Simulation summary

crystal & case & functional & remark & transition-state energy (relative to the separated reactants) [eV] & activation barrier (from the adsorbed state) [eV] & shift of the transition-state energy by the inhibitor (inhibited less uninhibited surface, each at its best site) [eV] \\
\hline
a-SiO2 (4.1 OH/nm²) & reaction O-H* + Hf(MeCp)2Me(OMe) → O-Hf(MeCp)2(OMe)* + CH4 (Hf(MeCp)2Me(OMe) = methoxo(methyl)bis(methylcyclopentadienyl)hafnium) at a full inhibitor layer of (dimethylamino)trimethylsilane (bound by SiMe3(NMe2) + H* → SiC3H9* + C2H7N; 2.8 per nm²), simulation cell cross-section 1.45 nm² & rev-vdW-DF2//r²SCAN+rVV10 & not checked against measurements; a structure isn't fully relaxed; from a constrained structure, not a true saddle; one patch of a glass that a learned potential made; the slab has a lower form & 3.06 & 3.69 & 3.78 \\